formula & functional & shortest bond from adsorbate Mo to surface Si [Å] & shortest bond from adsorbate Mo to surface Mo [Å] & shortest bond from adsorbate Br to surface Si [Å] & shortest bond from adsorbate O to surface Si [Å] & shortest bond from adsorbate O to surface Mo [Å] & longest Mo-Br bond length within the adsorbate [Å] \\
\hline
MoO2Br2 adsorbed on Si-terminated hexagonal MoSi2(10-11) & rev-vdW-DF2 & 2.54 & 2.86 & 2.32 & 1.69 & 2.15 & 2.88 \\